DFT results

Q: What does r2SCAN meta-GGA give for NaBa2LuF8 (Cm)?
A: The cell volume per atom is 17 Å3/atom.

Q: What does r2SCAN meta-GGA give for Rb2Au2Cd (Immm)?
A: The cell volume per atom is 31 Å3/atom.

Task: estimate the r2SCAN+rVV10 result for Na2AlF5 (P4/mmm).
Answer: cell volume per atom 13 Å3/atom

Task: estimate the r2SCAN meta-GGA result for CaTh2N2H4 (Imm2).
Answer: cell volume per atom 15 Å3/atom